1. Cl on N's site beside a vacancy of N in free-standing monolayer h-BN: r²SCAN+rVV10 + spin-orbit coupling (remark: such values missed their lab check) (2+/1+) CTL above the VBM -1.84 eV, defect level ε(+2/+1) with respect to the vacuum level -7.88 eV, (1+/0) CTL above the VBM 0.80 eV, defect level ε(+1/0) with respect to the vacuum level -5.24 eV, (0/1−) CTL above the VBM 3.16 eV, defect level ε(0/-1) with respect to the vacuum level -2.88 eV